Formula & Symmetry & Case & Theory & Remark & Result \\
\hline
monoclinic hafnium(IV) oxide & #14 & Cu on the Hf site, charge -1, spin 1, about C1 symmetry, nucleus: O with 1 Cu at 2.12 Å and 3 Hf at 2.13 to 2.23 Å, 2.12 Å from the atom with the most spin & DD-PBE0 on HSE06 geometries & the ground state is unsure & isotropic hyperfine interaction with the oxygen-17 nucleus -21.6 MHz; b(¹⁷O) in A∥ = a + 2b -8.68 MHz; CQ(¹⁷O) -2.75 MHz; spin-up minus spin-down electron count in the atom's Voronoi cell 0.097 electrons \\
alpha-quartz silicon(IV) oxide & #154 & vanadium on the Si site, charge -1, spin 1, about C2 symmetry, nucleus: O with 2 Si at 1.60 to 1.63 Å, 4.1 Å from the atom with the most spin, mean of 2 alike & hybrid DFT (HSE06) & - & isotropic hyperfine interaction with the oxygen-17 nucleus -0.55 MHz; b(¹⁷O) in A∥ = a + 2b -0.19 MHz; CQ(¹⁷O) -5.13 MHz; quadrupolar asymmetry parameter ηQ 0.31; spin-up minus spin-down electron count in the atom's Voronoi cell 0.001 electrons \\